trigonal Zr$_{2}$TiSe$_{3}$Te$_{3}$ in P3m1, in the unit cell of HfZr$_{2}$Se$_{3}$Te$_{3}$ / rev-vdW-DF2 / calculated band gap: 0.00 eV
monoclinic Al$_{2}$Ca$_{3}$P$_{4}$ in C2/c / PBEsol+D3(BJ) / calculated band gap: 1.17 eV
monoclinic ordered Cd$_{2}$Ge$_{0.5}$Si$_{0.5}$O$_{4}$ in P2/m, +0.8% equibiaxial strain in (010) / PBE0-1/3 / calculated band gap: 3.80 eV
orthorhombic Cd$_{2}$Ni$_{3}$Cu$_{3}$ in Pmmm / DFT (LDA) / calculated band gap: 0.00 eV